Simulation summary

Q: What does r2SCAN+rVV10 give for a C atom (in a molecule with no bond to the surface; bonded to 3 H and O; one of 3 alike) of intact adsorbed SiPh(OMe)3 on (101)-oriented α-cristobalite SiO2 with a single-silanol surface concentration of 4.9 × 10¹⁴ cm⁻² (adsorbate coverage of 0.61 per nm²)?
A: The d_C-H is 1.09 Å, the d_C-O is 1.44 Å and the vertical position with respect to the top non-H surface atom prior to adsorption is 1.4 Å.